Ba2SrAlO (space group P4/mmm) | MACE-MPA-0 (machine-learned potential) (remark: doubtful: the cell and its end members may not have kept one structure) | energy of mixing from Ba3AlO and Sr3AlO in the Pm-3m structure: 3.148 meV/atom